Simulation summary

amorphous SiO2 with 4.1 OH/nm², tetrakis(ethylmethylamido)hafnium adsorbed, cell footprint 1.45 nm²; transition-state theory on r2SCAN+rVV10 (remark: not checked against measurements; one patch of a glass that a learned potential made; the slab has a lower form); Arrhenius E_des for intact molecular desorption at 250 °C: 1.35 eV; log10 of the desorption prefactor of the molecularly adsorbed species in s⁻¹ at 250 °C: 21.9; log10 of the rate constant for non-dissociative desorption in s⁻¹ at 150 °C: 5.9; log10 of the rate constant for non-dissociative desorption in s⁻¹ at 250 °C: 8.9; log10 of the rate constant for non-dissociative desorption in s⁻¹ at 350 °C: 11.0; log10 of the rate constant for non-dissociative desorption in s⁻¹ at 450 °C: 12.5
β-Si3N4(0001) surface with OH and NH densities of 6.0 and 6.0 nm⁻², respectively, tris(acetylacetonato)ruthenium adsorbed, cell footprint 1.50 nm²; transition-state theory on HSE06-D3(BJ)//r2SCAN+rVV10 (remark: not checked against measurements; a lower, reacted state exists; the slab has a lower form); Arrhenius E_des for intact molecular desorption at 250 °C: 0.94 eV; log10 of the rate constant for non-dissociative desorption in s⁻¹ at 150 °C: 8.7; log10 of the rate constant for non-dissociative desorption in s⁻¹ at 250 °C: 10.8; log10 of the rate constant for non-dissociative desorption in s⁻¹ at 350 °C: 12.3